Simulation summary

The F_O defect in cubic Sc2O3 (total spin moment of 1 μB in the 0 charge state and 0 μB in the -1 charge state) was studied in HSE06 + one-dimensional multiphonon theory (remark: such values missed their lab check badly, and real capture can be far faster), where its direct multiphonon capture cross-section at 300 K (electron capture at charge 0) equals 4.7e-17 cm², its direct multiphonon capture cross-section at 150 K (electron capture at charge 0) equals 2.9e-17 cm², its direct multiphonon capture cross-section at 450 K (electron capture at charge 0) equals 6.9e-17 cm², its direct multiphonon capture coefficient at 300 K (electron capture at charge 0) equals 5.3e-10 cm³/s and its activation energy of the capture cross-section near 300 K (electron capture at charge 0) equals 0.03 eV.
Within r2SCAN on PBEsol geometries, a random distribution of In on the Ru sublattice of Ru (P6_3/mmc, No. 194) (c = 3.1/100 per lattice site) is found to have a rough share of the projected density of states at the Fermi level (on Ru) of 99 % and a rough share of the projected density of states at the Fermi level (on In) of 1 %.
an otherwise bare NiSi(010) slab (Pnma, with b the smallest lattice parameter) carrying 14.2 N adatoms per nm² (1.13 nm² surface cell) was studied in RPBE//r2SCAN+rVV10 (remark: a rebuilt layer, which a real surface needn't reach; the starting surface has a lower form), where its work function equals 4.85 eV and its change in work function from the unmodified surface equals 0.30 eV.
the reaction Cu(P(CH3)3)(acac)* → Cu(P(CH3)3)* + acac* on Al-terminated θ-CuAl2(001) precovered with 2.7 CH3CH(CH2)CH3 per nm² (1.83 nm² cell, acac: acetylacetonate) was studied in harmonic transition-state theory on rev-vdW-DF2 (remark: this method missed its lab check on clean surfaces' barriers; the layer rearranges into a higher form than its reference, and a lower one may exist; the search may have missed a lower arrangement of the layer; no saddle, as the path falls straight to the products; may be too fast, as any rise to the separated fragments isn't counted), where its log10 of the reaction probability per collision from the gas (300 °C, if the layer doesn't block it) equals 0.0.
SiH2Cl* on Si-terminated CoSi2(111) precovered by PF3* at 1.8 nm⁻² (surface cell area 1.12 nm²) was studied in optB88-vdW//rev-vdW-DF2 (remark: the same calculation in rev-vdW-DF2 missed its lab check on clean surfaces), where its formation energy (against SiH4(g), HCl(g) and H2(g)) equals -1.68 eV and its change in adsorption energy from the clean surface (positive if weaker) equals 0.04 eV.
Within LAK on r2SCAN geometries, an In atom (bonded to 6 O; 2.67 Å from the defect) at interstitial H (charge +1; as a hydroxyl; nearest metals Zn at 2.4 Å, Ga at 2.6 Å, In at 2.7 Å, Ga at 2.9 Å and Ga at 3.3 Å) in amorphous In-Ga-Zn oxide (In:Ga:Zn = 1:4:1) (remark: such values missed their lab check, which had only other elements; a learned potential made the glass) is found to have a quadrupole coupling C_Q of ¹¹⁵In of -65 MHz.
Co(CO)2(NO)(ads) → Co(CO)2(ads) + NO(ads) on Co(0001) was studied in rev-vdW-DF2, where its Co-O distance in the transition state (breaking bond) equals 2.42 Å, its magnitude of the transition state's imaginary frequency (rigid slab) equals 126 cm-1, its net Bader charge on the adsorbate in the transition state equals -1.37 e and its zero-point correction to the forward barrier equals -0.01 eV.
An O atom (neighbours Ga at 1.92 Å (which has 4 O), In at 2.23 Å (4 O), In at 2.23 Å (6 O); 3.18 Å from the defect) at an O vacancy with one H 3.8 Å away (charge 0; as H on metal; the missing O was bonded to 1 In and 2 Ga; the metals nearest to the vacant site are In at 1.5 Å, Ga at 1.8 Å, Zn at 2.3 Å, Ga at 2.8 Å and Zn at 3.7 Å) in amorphous In-Ga-Zn-O (In:Ga:Zn = 1:2:1) was studied in r2SCAN (remark: a learned potential made the glass; this form is never the stable one in HSE06), where its net s spin on the atom (in its PAW sphere) equals 0.004 electrons and its net p spin on the atom (in its PAW sphere) equals 0.086 electrons.
Within HSE06 on r2SCAN+rVV10 geometries, a slab model of the orthorhombic Pca21 HfO2 (101) surface (free-standing, 8 cation layers) (polar direction c, 36 Å² surface cell with 2 F⁻ attached to the positive face and 2 O exchanged for F on the negative face) (remark: not checked against measurements; includes the effect of the field from its faces' net charge; the bare film is only metastable; it may have no barrier to the lower form; only metastable) is found to have an energy change from the bare film (per pair of charges put on the faces, taking up HF and giving off H2O, negative if favorable) of -2.652 eV.
Within HSE06-D3//r2SCAN+rVV10, ZrCl4 on the P-dimer-terminated InP(100)-(2×2) surface with one H on each dimer (adsorbed without dissociation, 0.72/nm²) (remark: not checked against measurements) is found to have an adsorption energy (negative if bound) of -1.58 eV.
Within r2SCAN, an In atom (bonded to 6 O at 2.11 to 2.28 Å) in a-In-Ga-O (cation ratio In:Ga = 2:1) (melt-quench model no. 5, without defects) (remark: such values missed their lab check, which had only other elements; a learned potential made the glass) is found to have a quadrupole coupling C_Q of ¹¹⁵In of 171 MHz and a field-gradient asymmetry η of 0.79.
the aqueous cleavage of the Si-N bond of Si(OSiH3)3-NHSiH3 (a cluster model of silicon oxynitride) by HO2⁻ (keeping its O-O bond) (with 3 extra explicit water molecules and 1 M etchant, via an associative route) was studied in ωB97M-V/SMD//B3LYP-D4 (remark: this method missed its lab check), where its Gibbs energy of the first transition state relative to the separated reactants (Si-O forms, 25 °C) equals 26.2 kJ/mol, its Gibbs energy of the first intermediate relative to the separated reactants (adduct, 25 °C) equals 0.1 kJ/mol, its Gibbs energy of the second intermediate relative to the separated reactants (adduct, 25 °C) equals 29.6 kJ/mol and its Gibbs energy of the product complex relative to the separated reactants (25 °C) equals -16.1 kJ/mol.